CCHCHCC adsorbed on Ru(0001) | rev-vdW-DF2 | d(C_ads–Ru_surf), shortest: 1.97 Å | longest C-C bond length in the adsorbate: 1.43 Å | maximum C–H bond distance in the adsorbate: 1.10 Å